DFT results

According to rVV10, Y5N4 in R-3m has an E_f of -1.63 eV atom⁻¹.

At the optB88-vdW level, Sc₂PBi in P6₃/mmc, No. 194 shows an E_f of -1.15 eV atom⁻¹.